DFT results

Within r²SCAN, YbAuBi (P63mc) is found to have an a-axis resistivity at 300 K of 77 μΩ cm and a ρc(300 K) of 110 μΩ cm.
Within r²SCAN, La3InGa2 (#123) is found to have an a-axis resistivity at 300 K of 43 μΩ cm and a ρc(300 K) of 59 μΩ cm.
La3NiPd2Sn3 (#189) was studied in PBEsol with spin–orbit coupling, where its a-axis resistivity at 300 K equals 62 μΩ cm and its ρc(300 K) equals 27 μΩ cm.
ScIr2In (P4/mmm) was studied in PBEsol with spin–orbit coupling, where its a-axis resistivity at 300 K equals 17 μΩ cm and its ρc(300 K) equals 8.5 μΩ cm.
Within PBEsol with spin–orbit coupling, LaPtAgAl2 (#129) is found to have an a-axis resistivity at 300 K of 30 μΩ cm and a ρc(300 K) of 120 μΩ cm.
HfZr4C5 (I4/mmm) was studied in PBEsol with spin–orbit coupling, where its a-axis resistivity at 300 K equals 18 μΩ cm and its ρc(300 K) equals 17 μΩ cm.
Y3Ru (#62) was studied in r²SCAN, where its a-axis resistivity at 300 K equals 150 μΩ cm, its electrical resistivity along the b axis at 300 K equals 120 μΩ cm and its ρc(300 K) equals 130 μΩ cm.
ZrAs2 (Pnma) was studied in r²SCAN, where its a-axis resistivity at 300 K equals 40 μΩ cm, its electrical resistivity along the b axis at 300 K equals 43 μΩ cm and its ρc(300 K) equals 130 μΩ cm.
Within r²SCAN, ScNiC2 (#129) is found to have an a-axis resistivity at 300 K of 33 μΩ cm and a ρc(300 K) of 31 μΩ cm.
Within PBEsol with spin–orbit coupling, LaIr3B2 (#191) is found to have an a-axis resistivity at 300 K of 76 μΩ cm and a ρc(300 K) of 27 μΩ cm.
Within r²SCAN, Ca2NiPdZn (#44) is found to have an a-axis resistivity at 300 K of 7.9 μΩ cm, an electrical resistivity along the b axis at 300 K of 15 μΩ cm and a ρc(300 K) of 14 μΩ cm.
SrGaSn (#194) was studied in r²SCAN, where its a-axis resistivity at 300 K equals 96 μΩ cm and its ρc(300 K) equals 47 μΩ cm.